compound	symmetry	system	theory	result
AlGeSe	P-3m1	neutral Se monovacancy, Se-rich	r2SCAN+rVV10	formation energy 4.0 eV
SrMg<sub>2</sub>Pt<sub>2</sub>	I4/mmm	-	DFT (r2SCAN)	net magnetic moment 0.0 μB/atom